Simulation summary

crystal & theory & remark & result \\
\hline
the reaction BH2F* → BHF* + H* on Ru(0001) & harmonic transition-state theory on rev-vdW-DF2 & this method missed its lab check on barriers; a bond is so stretched that an adsorbate may be little more than its pieces; a reactant or product has no intact minimum & 200 °C forward rate constant, log10(k/s⁻¹) 12.4; 300 °C forward rate constant, log10(k/s⁻¹) 12.5; 400 °C forward rate constant, log10(k/s⁻¹) 12.6 \\
dissociation of adsorbed SiClF into SiCl* and F* on Si-terminated NbSi2(10-12) & harmonic transition-state theory on RPBE//rev-vdW-DF2 & the surface itself rearranges & 200 °C forward rate constant, log10(k/s⁻¹) 5.8; 300 °C forward rate constant, log10(k/s⁻¹) 6.9; 400 °C forward rate constant, log10(k/s⁻¹) 7.7; common logarithm of the rate constant of the back reaction in s⁻¹ per site, at 300 °C and unit coverages 5.4 \\
the reaction CH2CH2OH* → CH2CHOH* + H* on Mo(110) & harmonic transition-state theory on RPBE//rev-vdW-DF2 & - & 200 °C forward rate constant, log10(k/s⁻¹) 10.3; 300 °C forward rate constant, log10(k/s⁻¹) 10.7; 400 °C forward rate constant, log10(k/s⁻¹) 11.0; common logarithm of the rate constant of the back reaction in s⁻¹ per site, at 300 °C and unit coverages 5.9 \\
COOH* → CO* + OH* on Ir(111) & harmonic transition-state theory on optB88-vdW//rev-vdW-DF2 & the same calculation in rev-vdW-DF2 missed its lab check on barriers & 200 °C forward rate constant, log10(k/s⁻¹) 9.4; 300 °C forward rate constant, log10(k/s⁻¹) 10.2; 400 °C forward rate constant, log10(k/s⁻¹) 10.7; common logarithm of the rate constant of the back reaction in s⁻¹ per site, at 300 °C and unit coverages 6.3 \\